* amorphous Al<sub>2</sub>O<sub>3</sub> with a surface OH density of 7.2 nm⁻², surface O atom (bonded to 3 Al; accepting an H bond from O; 2.9 Å below the adsorbate-free surface's top heavy atom) beside intact adsorbed SiCl2, surface coverage 0.90 nm⁻²: r²SCAN on r²SCAN+rVV10 geometries (remark: one small patch, and a learned potential made the glass; the surface is metastable, as it has a lower form; at best metastable, as a reacted form is lower; a bond of the surface opens) Bader atomic charge q(O) in the electronic ground state -1.64 e, Q<sub>Bader</sub> of O (final state, incl. core-hole charge) -0.94 e